Relaxed structures from a DFT study of the reaction CoCp2 → Co(C5H5)* + C5H5* (dissociative adsorption) on bare Ir(111)

They can include metastable forms and reference structures, such as a clean host or a free molecule. Learned potentials proposed many of the starting structures, and made any amorphous part.

A slab (C10CoH10Ir64, net moment 1.4 μB), relaxed in r2SCAN+rVV10 with the first 32 atoms held:
85
Lattice="10.8437 0 0 -5.4218 9.3909 0 0 0 25" pbc="T T F"
Ir 0 1.565 6
Ir 2.711 1.565 6
Ir 5.422 1.565 6
Ir 8.133 1.565 6
Ir -1.356 3.913 6
Ir 1.356 3.913 6
Ir 4.066 3.913 6
Ir 6.777 3.913 6
Ir -2.711 6.261 6
Ir 0 6.261 6
Ir 2.711 6.261 6
Ir 5.422 6.261 6
Ir -4.066 8.608 6
Ir -1.356 8.608 6
Ir 1.356 8.608 6
Ir 4.066 8.608 6
Ir 1.356 0.783 8.214
Ir 4.066 0.783 8.214
Ir 6.777 0.783 8.214
Ir 9.488 0.783 8.214
Ir 0 3.13 8.214
Ir 2.711 3.13 8.214
Ir 5.422 3.13 8.214
Ir 8.133 3.13 8.214
Ir -1.356 5.478 8.214
Ir 1.356 5.478 8.214
Ir 4.066 5.478 8.214
Ir 6.777 5.478 8.214
Ir -2.711 7.826 8.214
Ir 0 7.826 8.214
Ir 2.711 7.826 8.214
Ir 5.422 7.826 8.214
Ir 0.002 0.014 10.384
Ir 2.723 0.009 10.411
Ir 5.406 0.007 10.408
Ir 8.123 0.007 10.386
Ir 1.371 2.341 10.431
Ir 4.063 2.337 10.412
Ir 6.752 2.336 10.418
Ir -1.355 2.357 10.389
Ir -2.707 4.697 10.388
Ir -0.002 4.697 10.389
Ir 2.704 4.69 10.39
Ir 5.416 4.69 10.387
Ir -4.061 7.049 10.386
Ir 1.346 7.047 10.391
Ir 4.057 7.044 10.384
Ir -1.355 7.051 10.406
Ir 4.063 3.963 12.546
Ir -0.022 1.55 12.565
Ir 8.151 1.569 12.564
Ir -1.388 3.9 12.601
Ir 1.358 3.931 12.597
Ir 6.79 3.936 12.559
Ir -2.734 6.265 12.559
Ir 0.006 6.29 12.598
Ir 2.727 6.279 12.562
Ir 5.422 6.269 12.565
Ir -4.108 8.587 12.553
Ir -1.359 8.591 12.62
Ir 1.39 8.59 12.553
Ir 4.068 8.609 12.568
Ir 2.678 1.589 12.759
Ir 5.464 1.587 12.764
Co -0.052 4.711 14.467
C -1.36 9.159 14.664
C 2.887 0.681 14.75
C 5.249 0.665 14.753
C 3.336 2.037 14.789
C 4.822 2.028 14.795
H 1.931 0.344 15.133
H 6.203 0.32 15.131
H 5.394 2.837 15.23
H 2.77 2.859 15.206
H -1.369 8.264 15.282
H -2.063 5.996 15.97
H 8.905 3.316 16.051
C -1.1 3.99 16.131
C -1.163 5.412 16.095
H 0.462 6.953 16.126
H 0.644 2.603 16.236
C 0.27 3.616 16.226
C 1.053 4.804 16.249
C 0.167 5.916 16.167
H 2.13 4.864 16.281
